When phenol adsorbed on methyl-terminated amorphous SiO₂ with residual OH (2.8 Si-CH₃ and 1.4 OH per nm²), a model of SiOCH (1.45 nm² slab cell, gas phase at 10 Pa) is calculated with transition-state theory on r2SCAN+rVV10 (remark: not checked against measurements; one patch of a glass that a learned potential made; the slab may have a lower form), the log10 θ_mol,eq (fractional, non-reactive) at 250 °C is -6.1.

When HfCl4 adsorbed on a full inhibitor layer of CF3COOH (bound by CF3COOH → C2O2F3* + ½ H2; 6.1 per nm²) on clean copper (111) surface (1.48 nm² slab cell, gas phase at 10 Pa) is calculated with transition-state theory on optB88-vdW//r2SCAN+rVV10 (remark: not checked against measurements; with estimated vibrations), the log10 θ_mol,eq (fractional, non-reactive) at 250 °C is -8.7.